First-principles data

formula, space group, system, theory, result
CSi₇, "Pm, #6", -4.5% axial strain along [100] at fixed cross-section, DFT (r2SCAN), average nearest-neighbor distance 2.103 Å; shortest center-to-vertex distance in the C coordination polyhedron 1.891 Å; distance from C to its farthest first-shell neighbor 2.069 Å
ordered Sn₀.₂₅Ge₀.₇₅, "P6₃mc, #186", "(0001) in-plane biaxial strain of +1%, no out-of-plane cell relaxation", DFT-PBEsol, average nearest-neighbor distance 2.532 Å; shortest center-to-vertex distance in the Sn coordination polyhedron 2.610 Å; distance from Sn to its farthest first-shell neighbor 2.651 Å